DFT results

Formula  Space group  System  Theory  Remark  Substitution energy E<sub>sub</sub> [eV]
pyroxene-type BiGaO<sub>3</sub>  -  Cd<sub>Bi</sub>, 1 out of 8  DFT (PBEsol)  -  1.88
tetradymite-type Bi<sub>2</sub>Se<sub>2</sub>Te  -  As<sub>Bi</sub>, 1 out of 14  MACE-MPA-0 (machine-learned potential)  doubtful: it includes the strain energy of another functional's geometry  0.85
Co1 In1 Ni2 Sb1  P-6m2, #187  Hg<sub>In</sub>, 1 out of 6  hybrid DFT (HSE06)  doubtful: it includes the strain energy of another functional's geometry  -1.20
In2GaAs3  Pm  S substituting for As (site 3 of 6), 1 in 12  MACE-MPA-0 (machine-learned potential)  -  -0.27
CaMgSn6  P4/mmm  Ta substituting for Ca, 1 in 4  DFT-LDA  doubtful: it includes the strain energy of another functional's geometry  3.07
LaIrO4  P21/c  Ru substituting for Ir, 1 in 4  vdW-DF-cx  doubtful: it includes the strain energy of another functional's geometry  -0.78
Co1 Fe3 Si4  R3, #146  Au<sub>Fe</sub>, 1 out of 12  PET-OMat-S (machine-learned potential)  -  1.97
Ge2As2Te5  P-3m1  Ir substituting for Ge, 1 in 8  DFT-LDA  doubtful: it includes the strain energy of another functional's geometry  1.16